DFT results

r²SCAN+rVV10 run on low-k organosilicate glass (SiCOH) with a 1:3 CH3:Si ratio (Si₃₀C₁₀O₅₅H₃₀ supercell), one H2O molecule, guest stationary in the most stable position of one cell, its centre 2.31 Å from the nearest atom of the empty glass, nearest guest–host pair H–O at 1.99 Å (remark: the glass is a bond-switching model) finished: harmonic wavenumber of the guest with the glass held still (highest mode) = 3830 cm-1, harmonic wavenumber of the guest with the glass held still (2nd highest mode) = 3680 cm-1, harmonic wavenumber of the guest with the glass held still (3rd highest mode) = 1630 cm-1, harmonic wavenumber of the guest with the glass held still (4th highest mode) = 510 cm-1, harmonic wavenumber of the guest with the glass held still (5th highest mode) = 310 cm-1, harmonic wavenumber of the guest with the glass held still (6th highest mode) = 240 cm-1
r²SCAN+rVV10 run on SiMe3Cl adsorbed on α-cristobalite SiO2(101) with 2.4 OSiMe3 and 2.4 OH per nm², coverage 0.61 per nm², intact (remark: one of several forms of this termination) finished: shortest nonbonded distance from adsorbate Cl to surface H = 2.81 Å, largest change in Si-Cl bond length on adsorption = 0.014 Å
harmonic transition-state theory on rev-vdW-DF2 run on the reaction SiH3F* → SiH2F* + H* on Si/Ti-terminated Ti5Si3(0001) (remark: this method missed its lab check on barriers; the saddle has no imaginary mode on a rigid slab; the program warned about an electronic state; the barrier may be too low, as DFT didn't follow the whole path; it probably has a faster way to split; the saddle is mainly another motion than the bond's breaking) finished: log10 of the reaction probability per collision from the gas (300 °C) = 0.0
harmonic transition-state theory on optB88-vdW//rev-vdW-DF2 run on reaction Cu(hfac)2* → Cu(CF3C(O)CC(CF3)O)(hfac)* + H* on Al-terminated θ-CuAl2(001) precovered with 15.9 Al per nm², 1.83 nm² cell, hfac: hexafluoroacetylacetonate (remark: the same calculation in rev-vdW-DF2 missed its lab check on clean surfaces' barriers; only an estimate, as no saddle converged; may be too fast, as any rise to the separated fragments isn't counted) finished: log10 of the reaction probability per collision from the gas (300 °C) = 0.0